Computed values

formula, method, Hf-C bond length in the transition state (breaking bond) [Å], "abs(ν_imag) at the TS, rigid slab [1/cm]", net Bader charge on the adsorbate in the activated complex [e], "ZPE correction to Ea,fwd [eV]"
reaction Hf(CH3)(Cp)* → Hf(Cp)* + CH3* on Si-terminated HfSi(210) (axes b < c < a), rev-vdW-DF2, 3.91, 126, -0.01, -0.03